Formula & Symmetry & System & Theory & Remark & Result \\
\hline
Ge₂Si & I4̄m2 & +2% biaxial strain in the (110) plane & PET-MAD-S 1.6 (machine-learned potential) & - & total energy per atom referenced to zero strain 6.420 meV/atom; average of the two in-plane principal stresses (tension taken as positive) 2.286 GPa \\
Ga₈P₅As₃ & Pm & +1.5% biaxial strain in the (100) plane & GFN1-xTB (tight binding) & - & total energy per atom referenced to zero strain 4.152 meV/atom; average of the two in-plane principal stresses (tension taken as positive) 1.891 GPa \\
BaCaMg2Zn2 & Amm2 & +1% biaxial strain in the (100) plane & GGA-PBE & doubtful & total energy per atom referenced to zero strain 0.839 meV/atom \\
SnGeC₁₄ & P4̄m2 & +0.5% biaxial strain in the (001) plane & RPBE+D3 & - & total energy per atom referenced to zero strain 0.691 meV/atom; average of the two in-plane principal stresses (tension taken as positive) 3.199 GPa \\